First-principles data

Task: estimate the HISS result for a Ga dangling bond (backed by two As and one O) with Si in place of the Ga near the interface of Al2O3 on cation-terminated In0.5Ga0.5As(001) (0.4 Å into the In0.5Ga0.5As from interface 1, the upper cation-terminated (001) face of In0.5Ga0.5As against Al2O3) (remark: one site in one model; one charge is only metastable; a nearby site is lower; a lower state of another sort isn't counted; the same calculation in HSE06 missed its lab check).
Answer: thermodynamic charge-state transition energy (0/-2) from the valence band top of In0.5Ga0.5As 1.73 eV